amorphous InGaZnO4 with 6.9 OH per nm², reaction O-H* + Hf(NMe2)4 → O-Hf(NMe2)3* + HNMe2 (Hf(NMe2)4 = tetrakis(dimethylamido)hafnium), 1.16 nm² cell by optB88-vdW//r²SCAN+rVV10 (remark: not checked against measurements; one patch of a glass that a learned potential made; the slab has a lower form) → energy change of reaction from isolated reactants to adsorbed products -2.95 eV, E(separated products) − E(separated reactants) -1.98 eV, reaction energy from the separated reactants to the separated products, with the surface annealed -2.06 eV, desorption energy of the gaseous by-product 0.97 eV
(2×1) phase of H-covered Si(001), band of the Ge-B stretch of BH2 bonded to two Ge (mixed with the skeletal bend at Ge bonded to B, Ge and two Si; the lower in wavenumber of 2 such; one mode per cell) at the reacting site after the step BH3(g) + H* → BH2* + H2(g) (at a surface Ge atom next to Ge), 2.4 nm² cell by rev-vdW-DF2 (remark: the product may have lower forms) → average interatomic distance in the bonds that stretch 2.203 Å
a-SiO2 with an OH site density of 4.1 sites/nm², reaction O-H* + Mo(C6H6)2 → O-Mo(C6H6)(C6H6·H)* at a full inhibitor layer of (dimethylamino)trimethylsilane (bound by SiMe3(NMe2) + H* → SiC3H9* + C2H7N; 2.8 per nm²), less one molecule per cell,, 1.45 nm² cell by r²SCAN+rVV10 (remark: not checked against measurements; one patch of a glass that a learned potential made; the slab has a lower form) → barrier height measured from the adsorbed state 2.19 eV
(0001) surface of fluorinated α-Al2O3, 10.2 F atoms/nm², reaction Al(NMe2)2* + F* + HNMe2(g) → Al(NMe2)3* + HF(g) at a top Al atom (originally bonded to 3 F and 3 O), in a rebuilt form of the surface, 1.37 nm² cell by rev-vdW-DF2//r²SCAN+rVV10 (remark: not checked against measurements; a state may be metastable; the starting site has a lower form; the surface has many rebuilt forms, and lower ones may exist) → energy change on ligand uptake 1.31 eV
(0001)-oriented β-Si3N4 with surface concentrations of 6.0 × 10¹⁴ OH/cm² and 6.0 × 10¹⁴ NH/cm², surface N atom (bonded to H and 2 Si; accepting an H bond from O, donating an H bond to O; 1.4 Å below the surface's top heavy atom; one of 9 alike) by r²SCAN ΔSCF on r²SCAN+rVV10 geometries (remark: its lab check passed, but had no case like this; the surface is metastable, as it has a lower form) → N 1s binding energy (referenced to the vacuum level, calibrated to one measured line) 403.61 eV, N 1s core-level shift with respect to the substrate line 0.78 eV, initial-state N 1s chemical shift referenced to the substrate signal 0.27 eV, final-state relaxation term in BE(N 1s) − BE(substrate N 1s) 0.51 eV
reaction Ru(acac)3* + H* → Ru(acac)2* + Hacac* on Ru(0001), Hacac: acetylacetone (enol), acac: acetylacetonate by harmonic transition-state theory on RPBE//rev-vdW-DF2 (remark: an adsorbed state has a lower form, perhaps behind a barrier; only an estimate, as no saddle converged) → log10(kf/s⁻¹) at 200 °C, per site at unit coverages 3.4, log10(kf/s⁻¹) at 300 °C, per site at unit coverages 5.1, log10(kf/s⁻¹) at 400 °C, per site at unit coverages 6.3
hafnium oxide (HfO2) [Pca21, no. 29], O-H pair (O(i)–H(i)), charge 0, spin 1/2, about C1 symmetry, nucleus: Hf with 8 O at 2.07 to 2.25 Å, 2.22 Å from the atom with the most spin by r²SCAN on HSE06 geometries (remark: this charge is never the stable one; the electron may be partly the host's own; the isotropic part lacks core polarization) → ¹⁷⁷Hf isotropic hyperfine parameter a_iso -19.8 MHz, dipolar ¹⁷⁷Hf hyperfine coupling constant T (A∥ = a_iso + 2T) -1.00 MHz
clean (110) facet of Mo, reaction Mo(PhEt)2 → C16H19Mo* + H* (by C-H scission; Mo(PhEt)2 = bis(ethylbenzene)molybdenum) at a full inhibitor layer of butanethiol (bound by BuSH → C4H9S* + ½ H2; 5.9 per nm²), less one molecule per cell,, 1.54 nm² cell by rev-vdW-DF2//r²SCAN+rVV10 (remark: not checked against measurements; a structure isn't fully relaxed) → energy change of reaction from isolated reactants to adsorbed products 0.74 eV